Zr2AgAl3 (space group R-3m)
functional: DFT-PBEsol
lowest zone-center optical phonon frequency (negative if imaginary): 113.6 cm^-1
phonon-limited in-plane resistivity ρ_ab at room temperature: 47.89 μΩ-cm
phonon-induced electrical resistivity in the c direction at room temperature: 43.74 μΩ-cm
electron MFP at room temperature: 4.927 nm

In2Se (space group P-3m1), -1.5% biaxial strain in the (11-20) plane
functional: DFT-PBEsol
lowest zone-center optical phonon frequency (negative if imaginary): 88.06 cm^-1

Nb2WSi6 (space group C222)
functional: PET-OMat-S (machine-learned potential)
lowest zone-center optical phonon frequency (negative if imaginary): 145.4 cm^-1

In4Ga2As3Sb3 (space group P3m1), [1-100] axis strained uniaxially by -0.5%
functional: DFT-PBEsol
lowest zone-center optical phonon frequency (negative if imaginary): 23.63 cm^-1

In2PAs (space group P3m1), under biaxial strain of +2.4% in the (0001) plane
functional: DFT-PBEsol
lowest zone-center optical phonon frequency (negative if imaginary): 36.55 cm^-1

InAlN2 (space group P3m1)
functional: DFT-PBEsol
lowest zone-center optical phonon frequency (negative if imaginary): 142.6 cm^-1
Tr(κ_L)/3 at room temperature: 90.12 W/(m K)
κ_L perpendicular to c at room temperature: 98.73 W/(m K)
lattice thermal conductivity κ_L along c at room temperature: 72.90 W/(m K)
mean κ_lat of the monoisotopic crystal at room temperature: 91.06 W/(m K)

SrCaSb (space group I4/mmm), at 8 GPa
functional: LDA+SOC
lowest zone-center optical phonon frequency (negative if imaginary): 68.44 cm^-1

InAl3PSb3 (space group R3m), [11-20] axis strained uniaxially by -2%
functional: DFT-r2SCAN
lowest zone-center optical phonon frequency (negative if imaginary): 41.49 cm^-1

SrHfPd2 (space group P4/mmm)
functional: DFT-PBEsol
lowest zone-center optical phonon frequency (negative if imaginary): 65.74 cm^-1

α-PbO2-type germanium oxide, +5.4% shear deformation between [001] and [010]
functional: PET-OMAD-S (machine-learned potential)
lowest zone-center optical phonon frequency (negative if imaginary): 173.5 cm^-1

Cd2BiSbO6 (space group R-3)
functional: HISS
lowest zone-center optical phonon frequency (negative if imaginary): 66.33 cm^-1

Cu2CdSnTe4 (space group I-42m), +2.25% uniaxial strain along [100]
functional: GAM
lowest zone-center optical phonon frequency (negative if imaginary): 43.35 cm^-1